HSE06, as a correction to r2SCAN+rVV10 predicts that the (001) surface of AgV3O8 (C2/m) (remark: about 1.4 eV more on a face of like energy) has a HSE06 ionisation potential (IP) of 6.43 eV and a HSE06 electron affinity of the most stable surface of 5.30 eV.
HSE06, as a correction to r2SCAN gives the (101̄) Rb₄SnO₄ surface (P1̄) a HSE06 ionisation potential (IP) of 3.90 eV and an E_vac − EC (HSE06) of 0.14 eV.
HSE06, as a correction to r2SCAN+rVV10 predicts that the (110) InAs surface has a HSE06 ionisation potential (IP) of 5.20 eV and an E_vac − EC (HSE06) of 4.77 eV. Measurements on it find an ionisation energy of 5.31 eV (single crystal, (110) face, 2.5e+15 carriers per cm³, 300 K, photoelectric emission) and an electron affinity of 4.9 eV (single crystal, (110) face, photoelectric threshold minus gap).
HSE06, as a correction to r2SCAN+rVV10 gives the (101) RbInTe surface (Pnma) a HSE06 ionisation potential (IP) of 3.21 eV and a HSE06 electron affinity of the most stable surface of 2.08 eV.
HSE06, as a correction to r2SCAN+rVV10 gives the (100) Ba₃Ga₄O₉ surface (P1̄) a HSE06 ionisation potential (IP) of 5.75 eV and a HSE06 electron affinity of the most stable surface of 0.99 eV.
HSE06, as a correction to r2SCAN+rVV10 predicts that the (110) chalcopyrite CuInTe₂ surface has a HSE06 ionisation potential (IP) of 5.15 eV and a HSE06 electron affinity of the most stable surface of 3.94 eV.
HSE06, as a correction to r2SCAN+rVV10 predicts that the (130) surface of CaPtO3 (Cmcm) has a HSE06 ionisation potential (IP) of 5.19 eV and an E_vac − EC (HSE06) of 2.08 eV.
HSE06, as a correction to r2SCAN+rVV10 predicts that the (110) GaTiTaO₆ surface (P4₂nm) has a HSE06 ionisation potential (IP) of 8.52 eV and an E_vac − EC (HSE06) of 5.00 eV.
HSE06, as a correction to r2SCAN+rVV10 gives the (110) zinc-blende MgTe surface (atoms: as cut, against: water) a HSE06 ionisation potential (IP) of 5.50 eV and an E_vac − EC (HSE06) of 2.17 eV.
HSE06, as a correction to r2SCAN+rVV10 gives the (001) Ge₄(CO₃)Br₆·H₂O surface (P2₁/m) a HSE06 ionisation potential (IP) of 6.57 eV.
HSE06, as a correction to r2SCAN+rVV10 predicts that the (100) Li₂PO₂N surface (Cmc2₁) has a HSE06 ionisation potential (IP) of 6.03 eV and a HSE06 electron affinity of the most stable surface of -1.63 eV.
HSE06, as a correction to r2SCAN+rVV10 predicts that the (100) GaAlSb₂ surface (P4̄m2) has a HSE06 ionisation potential (IP) of 4.97 eV and a HSE06 electron affinity of the most stable surface of 3.80 eV.